formula, space group, case, functional, remark, highest zone-center phonon frequency [cm⁻¹]
AuMgSrSi₂, I4̄m2, -, AM05, without LO-TO splitting, 422
GaCuPd₂, P4/mmm, under biaxial strain of -1.6% in the (001) plane, PET-OMat-S (machine-learned potential), without LO-TO splitting, 222